First-principles data

compound	symmetry	theory	result	experimental value
Cu6 Li1 O8	P-1, triclinic	r2SCAN	theoretical density 5.47 g/cm³; energy relative to competing phases 51 meV atom⁻¹; cohesive energy per atom 3.99 eV atom⁻¹; total density of states (TDOS) at E_F 0.18 per eV per atom	-
Cd3 Cl2 S2	I213, cubic	r2SCAN	theoretical density 4.50 g/cm³; energy relative to competing phases 80 meV atom⁻¹; cohesive energy per atom 2.63 eV atom⁻¹	-
Cs1 O11 U1 V3	P-1, triclinic	r2SCAN	theoretical density 4.88 g/cm³; energy relative to competing phases 10 meV atom⁻¹; cohesive energy per atom 5.94 eV atom⁻¹	-
In4 Mo3 Pd25	Fm-3m, cubic	r2SCAN	theoretical density 11.42 g/cm³; energy relative to competing phases 40 meV atom⁻¹; cohesive energy per atom 4.29 eV atom⁻¹; total density of states (TDOS) at E_F 0.67 per eV per atom	-
Gd1 Ni3	R-3m, rhombohedral	r2SCAN	theoretical density 9.70 g/cm³; energy relative to competing phases -4 meV atom⁻¹; cohesive energy per atom 4.82 eV atom⁻¹; total density of states (TDOS) at E_F 0.73 per eV per atom	-
C2 Ca1 O1 Zr2	P4/nmm, tetragonal	r2SCAN	theoretical density 5.45 g/cm³; energy relative to competing phases 81 meV atom⁻¹; cohesive energy per atom 6.91 eV atom⁻¹; total density of states (TDOS) at E_F 0.10 per eV per atom	-
Ba2 C1 O4	Pnma, orthorhombic	r2SCAN	theoretical density 5.88 g/cm³; energy relative to competing phases 45 meV atom⁻¹; cohesive energy per atom 5.79 eV atom⁻¹	-
Mg1 Pb2 Rh2	P-3m1, trigonal	r2SCAN	theoretical density 10.57 g/cm³; energy relative to competing phases 75 meV atom⁻¹; cohesive energy per atom 3.89 eV atom⁻¹; total density of states (TDOS) at E_F 0.46 per eV per atom	-
Be2 N2 Sr1	I4/mcm, tetragonal	r2SCAN	theoretical density 3.74 g/cm³; energy relative to competing phases -124 meV atom⁻¹; cohesive energy per atom 5.01 eV atom⁻¹	-
Gd1 K1 O2	R-3m, rhombohedral	r2SCAN+rVV10	theoretical density 5.78 g/cm³; energy relative to competing phases -159 meV atom⁻¹; cohesive energy per atom 5.70 eV atom⁻¹	density 5.73 g/cm³ (α-NaFeO2 type, X-ray density)
Cs1 Cu4 Ni20 Te4 W4	P4/mmm, tetragonal	r2SCAN+rVV10	theoretical density 9.13 g/cm³; energy relative to competing phases 55 meV atom⁻¹; cohesive energy per atom 4.91 eV atom⁻¹; total density of states (TDOS) at E_F 0.86 per eV per atom	-
B1 Hg23 Mg8 P1 S31	Cm, monoclinic	HSEsol	theoretical density 6.38 g/cm³; energy relative to competing phases 51 meV atom⁻¹	-